At the HSE06 ΔSCF on r²SCAN geometries level, O_i in alpha-Al2O3 (charge 0, atom: Al with 7 O at 1.85 to 2.26 Å, 2.3 Å from the defect) (remark: such values missed their lab check, which had only other elements) shows an Al 2p BE shift vs. pristine crystal of 0.21 eV.
According to r²SCAN ΔSCF, N on Al's site in wurtzite AlN [P63mc] (charge +2, atom: Al with 4 N at 1.85 to 2.05 Å, 3.1 Å from the defect) (remark: such values missed their lab check, which had only other elements) has an Al 2p BE shift vs. pristine crystal of 1.23 eV, an initial-state contribution to the Al 2p core-level shift relative to the perfect crystal of 1.25 eV and a ΔEB(Al 2p) due to final-state effects (vs. the pristine host) of -0.02 eV.